Simulation summary

Q: What does HLE17 give for In2GaN3 [No. 157]?
A: The strong-absorption onset (α = 10 μm⁻¹) is 2.296 eV, the reflectance at 589 nm is 19.94 %, the RI at 589 nm is 2.557, the Im(ñ) at 589 nm is 0.353 and the RI at 193 nm is 2.137.

Task: estimate the HSE06 hybrid DFT result for ordered In0.2Al0.2Ga0.6Sb [No. 8].
Answer: strong-absorption onset (α = 10 μm⁻¹) 1.921 eV, reflectance at 589 nm 43.15 %, RI at 589 nm 4.638, RI at 193 nm 0.931 and Im(ñ) at 193 nm 2.462

Q: What does AK13 give for Mg3Cd2BeS3Te3 [No. 8]?
A: The strong-absorption onset (α = 10 μm⁻¹) is 4.107 eV, the reflectance at 589 nm is 14.44 %, the RI at 589 nm is 2.226, the Im(ñ) at 589 nm is 0.000, the RI at 193 nm is 2.485 and the Im(ñ) at 193 nm is 1.714.

Q: What does HSE06 hybrid DFT give for chalcopyrite CuGaTe2 [I-42d]?
A: The strong-absorption onset (α = 10 μm⁻¹) is 2.059 eV, the reflectance at 589 nm is 38.09 %, the RI at 589 nm is 4.139, the Im(ñ) at 589 nm is 0.575, the RI at 193 nm is 1.922 and the Im(ñ) at 193 nm is 2.081.
Experiment gives it a refractive index of 2.83 (at 2480 nm).